A surface Ir atom (bonded to 9 Ir, and to Si of the adsorbate; 0.1 Å above the adsorbate-free surface's top heavy atom) beside the adsorbed product of the step SiHMe3 → SiMe3* + H* on bare Ir(111) (coverage 0.98 per nm²) was studied in r²SCAN on r²SCAN+rVV10 geometries (remark: the product may have lower forms), where its Bader charge of Ir (ground state) equals -0.53 e and its Bader charge of Ir (with the core hole, counting its charge) equals -0.64 e.